Calculated properties

Q: What does binary-encounter-Bethe (BEB) theory on G0W0 levels//ωB97X-D3(BJ) give for gaseous SiI3 (name: triiodosilyl radical) (remark: not checked against measurements)?
A: The electron-impact ionisation rate coefficient for Maxwellian electrons at kT = 2 eV is 1.2e-15 m³/s, the electron-impact ionisation rate coefficient for Maxwellian electrons at kT = 3 eV is 8.3e-15 m³/s, the electron-impact ionisation rate coefficient for Maxwellian electrons at kT = 5 eV is 4.5e-14 m³/s and the electron-impact ionisation rate coefficient for Maxwellian electrons at kT = 10 eV is 1.9e-13 m³/s.

Task: estimate the r²SCAN result for In migration by the vacancy mechanism in RhSi (Pnma) (on Si's site, paired with a vacancy of Si, axes b < a < c) (remark: this method missed its lab check).
Answer: activation energy of diffusion at a fixed vacancy concentration 0.91 eV

Q: What does DFT-LDA give for Hf$_{0.25}$Zr$_{0.75}$O$_2$ (polar orthorhombic Pca2₁) doped with Gd on 6.25% of the cation sublattice and charge-balanced by vacancies on 1.56% of O sites (fully relaxed, single Zr$_{23}$Hf$_7$Gd$_2$O$_{63}$ SQS) (remark: not checked against measurements)?
A: The mean electronic dielectric constant is 5.35.

Q: What does r²SCAN give for ZrO$_2$ (polar orthorhombic Pca2₁) doped with In on 6.25% of the cation sublattice and charge-balanced by vacancies on 1.56% of O sites ((001) film, ε$_{xx}$ = ε$_{yy}$ = +2%, single SQS cell (Zr$_{30}$In$_2$O$_{63}$), lowest unconstrained switching pathway found, 32 f.u. switched) (remark: not checked against measurements; the path passes a structure below both polar states; the saddle is unconfirmed)?
A: The activation barrier for ferroelectric switching is 4.1 meV per formula unit.

Task: estimate the ωB97M-V//ωB97X-D3(BJ) result for the gas-phase dissociation Fe(C6H6)(C4H6)⁺ → Fe(C6H6) + 1,3-C4H6⁺ (ligand: butadiene) (remark: not checked against measurements; the double hybrid and the other functionals disagree; spin-contaminated).
Answer: E$_{diss}$ at 0 K 5.19 eV

Q: What does HSE06+rVV10 on r2SCAN+rVV10 geometries give for one scandium atom on free-standing monolayer 1H-MoSe$_2$ with oxygen in place of one selenium of the upper face (remark: not checked against measurements; a trap on the path costs more to leave; from below, a trap on the path costs more to leave)?
A: The through-sheet diffusion barrier from above, starting at the landing site is 2.34 eV and the energy barrier for penetration through the sheet from below, measured from the landing site is 0.85 eV.

Q: What does harmonic transition-state theory on optB88-vdW//rev-vdW-DF2 give for the reaction Ta(cyclo[CCHCHCHCH])(Cp)* → Ta(Cp)* + cyclo[CCHCHCHCH]* on Si-terminated TaSi2(10-12) (remark: the same calculation in rev-vdW-DF2 missed its lab check on barriers; an adsorbate's ring lies on the surface, and has nearly left its metal)?
A: The log10 of the forward rate constant in s⁻¹ at 200 °C is 4.7, the log10 of the forward rate constant in s⁻¹ at 300 °C is 6.2 and the log10 of the forward rate constant in s⁻¹ at 400 °C is 7.3.

Task: estimate the HSE06 on r2SCAN geometries result for a Ga atom (bonded to 4 O; 2.80 Å from the defect) at an O vacancy holding two H (charge 0; as two H on metals; the missing O was bonded to 1 Ga and 3 Zn; nearest metals Ga at 1.6 Å, Zn at 2.1 Å, Zn at 2.2 Å, Zn at 3.0 Å and Zn at 3.5 Å) in amorphous Ga-Zn oxide (Ga:Zn = 1:5) (remark: such values missed their lab check; a learned potential made the glass; includes a lasting rearrangement of the glass).
Answer: nuclear quadrupole coupling constant C_Q of ⁷¹Ga -18.9 MHz

Task: estimate the LAK on r2SCAN geometries result for a Ga atom (bonded to 4 O; 3.56 Å from the defect) at an O vacancy (charge +2; the missing O was bonded to 3 Ga; nearest metals Ga at 2.4 Å, Ga at 2.8 Å, Ga at 2.9 Å, Ga at 3.2 Å and Ga at 3.3 Å) in amorphous indium gallium zinc oxide with an atomic ratio of In:Ga:Zn = 1:4:1 (remark: such values missed their lab check; a learned potential made the glass; includes a lasting rearrangement of the glass; the sign means little, as η is near 1).
Answer: nuclear quadrupole coupling constant C_Q of ⁷¹Ga 19.9 MHz

Q: What does GGA-PBEsol give for Ir$_{50}$Ti$_{50}$ (amorphous) (rapidly cooled from the liquid state) (remark: a learned potential made the glass)?
A: The typical spacing between each iridium atom and the closest other iridium atom is 2.68 angstrom, the typical distance from Ir to its nearest Ti neighbor is 2.50 angstrom and the typical spacing between each titanium atom and the closest other titanium atom is 2.85 angstrom.

Task: estimate the r2SCAN + T-matrix result for Pt on the Al site in alpha-Al$_2$O$_3$ (charge state -3, Pt relaxed off-center) (remark: not checked against measurements; the defect's scattering is probably a little low; a charged defect's resonance can depend on the cell's size).
Answer: lowest resonant phonon-scattering frequency, sharp or broad, from the scattering phase shifts 2.6 THz

Q: What does r²SCAN give for an O atom (bonded to 1 In and 3 Zn; 3.53 Å from the defect) at an O vacancy (charge 0; the missing O was bonded to 2 In and 2 Zn; nearest metals Zn at 1.6 Å, In at 1.9 Å, In at 2.4 Å, Zn at 2.6 Å and Ga at 3.3 Å) in amorphous In-Ga-Zn oxide (In:Ga:Zn = 1:1:2) (remark: such values missed their lab check; a learned potential made the glass)?
A: The ¹⁷O NMR quadrupolar coupling parameter C_Q is 2.87 MHz and the asymmetry parameter η of the electric field gradient tensor is 0.05.

Q: What does DD-RSH-CAM give for Sn on the Te site in Bi$_3$SbTe$_6$ (R$\bar{3}$m, No. 166) (ordered alloy, Wyckoff 6c, site NN: 3 Bi, d$_{avg}$ = 3.07 Å) (remark: a charge may not be stable; a further charge may be stable; this method missed its lab check)?
A: The highest stable charge state is 4 e.

Task: estimate the HISS result for a regular Si-Si bond with added F near the interface of SiO2 on Si(001) (model 2) (1.9 Å into the Si from interface 1) (remark: one site in one model; not checked against measurements).
Answer: passivation energy E$_{pass}$ vs. molecular F$_2$ (E$_F$ = E$_v$ + E$_g$/2 of Si, exothermic if negative) -3.66 eV and defect passivation energy with HF as the reactant and 1/2 H$_2$ as the byproduct (Fermi energy at the center of the silicon bandgap, negative if exothermic) -0.62 eV

Task: estimate the rev-vdW-DF2//r2SCAN+rVV10 result for the reaction H(g) → H(surface) on H/4H-SiC(11$\bar{2}$0) at 11.2 H per nm², starting from the bare surface (surface area of 1.07 nm² per cell) (remark: r2SCAN+rVV10 missed its lab check on metals).
Answer: mean energy of reaction for building up this coverage from zero -3.64 eV

Task: estimate the DD-r2SCAN result for a defect pair of Hf on the La site and the La vacancy in hexagonal La$_2$O$_3$ (lowest-energy structure taken separately for each charge) (remark: not checked against measurements).
Answer: Ω$_{rel}$ for q = -3 with E$_F$ at the valence-band maximum 4.3 Å3 and relaxation volume in charge state -3 with the Fermi level at the conduction band minimum 2.8 Å3

Task: estimate the r2SCAN+rVV10 result for the removal of one surface atom as ZrF(g) on F adsorbed on clean ZrN(100), coverage 19.1 nm⁻² (surface area of 0.84 nm² per cell) (remark: not checked against measurements; a rebuilt layer, which a real surface needn't reach; an upper bound; the slab may be too thin).
Answer: removal energy of the most easily removed site found, with surface species providing any ligands 9.92 eV

Task: estimate the r²SCAN result for an Al vacancy near the interface of Al2O3 on Al0.25Ga0.75N(0001) (3.4 Å into the Al0.25Ga0.75N from interface 1, the Ga face, (0001), of Al0.25Ga0.75N against Al2O3, at a site bonded to 4 N) (remark: one site in one model; a metastable level in HSE06; the defect moves or rebonds away from this site; the same calculation in HSE06 missed its lab check).
Answer: E$_t$ − E$_v$ (+3/+2), Al$_{0.25}$Ga$_{0.75}$N 0.52 eV

Task: estimate the r2SCAN with semicore states result for an O atom (bonded to 3 Ga at 1.81 to 1.93 Å) in a-InGaO (In:Ga = 1:5) (melt-quench model no. 4, without defects) (remark: such values missed their lab check; a learned potential made the glass).
Answer: ¹⁷O NMR quadrupolar coupling parameter C_Q 4.27 MHz

Task: estimate the r2SCAN with HSE06 band edges result for Co on Hf's site in monoclinic HfO2 (P21/c) (in the growth that favours it most, with chemical potentials relative to the elements of -1.77 eV for Co and -9.21 eV for Hf) (remark: an unsure finite-size correction; not checked against measurements).
Answer: formation energy in the -5 charge state with the Fermi level at the valence band maximum 23.89 eV

Task: estimate the transition-state theory on RPBE with r2SCAN+rVV10's prefactor result for the isolated Co adatom on Os(0001) at an A step (square microfacet) (remark: the same calculation in r2SCAN+rVV10 missed its lab check on barriers).
Answer: hopping rate per path along the step edge, at its foot, at 25 °C 0.00018 s⁻¹, hopping rate per path along the step edge, at its foot, at 100 °C 0.39 s⁻¹, hopping rate per path along the step edge, at its foot, at 250 °C 2500 s⁻¹ and hopping rate per path along the step edge, at its foot, at 400 °C 310000 s⁻¹

Task: estimate the DFT-LDA result for perovskite BaTiO3 with 1 La for Ba and 1 K for Ba in 8 formula units (lowest arrangement found, stress-free, space group Cm, pseudocubic axes a ≤ b ≤ c) (remark: not checked against measurements; the cell is polar, so this may be a frozen ferroelectric's response; includes local shifts around the defects).
Answer: ionic dipole moment per unit volume from formal charges 15.1 μC cm⁻²

Task: estimate the LC-ωPBE-D3(BJ)/SMD//B3LYP-D4 result for the reaction in which OH⁻ cleaves the B–O bond of the borosilicate glass model fragment B(OH)$_2$-OSi(OH)$_3$ in an aqueous medium (2 added explicit waters, c(etchant) = 1 mol/L, along the associative path) (remark: this method missed its lab check).
Answer: relative Gibbs energy of the pre-reactive complex (25 °C, separated reactants as zero) -35.2 kJ mol⁻¹, Gibbs energy of activation Δ‡G for TS1 measured from the isolated reactants (formation of the B-O bond, 25 °C) 11.0 kJ mol⁻¹, Gibbs free energy of the first intermediate (adduct) relative to the separated reactants at 25 °C 7.4 kJ mol⁻¹, Gibbs free energy of the second intermediate (adduct) relative to the separated reactants at 25 °C -39.2 kJ mol⁻¹, G$_{rel}$ of the 3rd TS (B-O bond-breaking step, T = 25 °C, zero at isolated reactants) 16.9 kJ mol⁻¹ and Gibbs free energy of the product complex relative to the separated reactants at 25 °C -29.1 kJ mol⁻¹

Task: estimate the transition-state theory on HSE06-D3(BJ)//r2SCAN+rVV10 with a CCSD(T) cluster correction result for the reaction O-H* + SiH3(NEt2) → O-SiH3* + HNEt2 (first ligand exchange) on (101) surface of α-cristobalite SiO$_2$ with 4.9 Q³ silanols per nm² (in-plane supercell area of 1.63 nm²) (remark: r2SCAN+rVV10 missed its lab check on barriers).
Answer: base-10 logarithm of the forward reaction rate constant (s⁻¹) from the adsorbed complex at 100 °C 7.1, base-10 logarithm of the forward reaction rate constant (s⁻¹) from the adsorbed complex at 200 °C 8.1, base-10 logarithm of the forward reaction rate constant (s⁻¹) from the adsorbed complex at 300 °C 8.8 and base-10 logarithm of the forward reaction rate constant (s⁻¹) from the adsorbed complex at 400 °C 9.2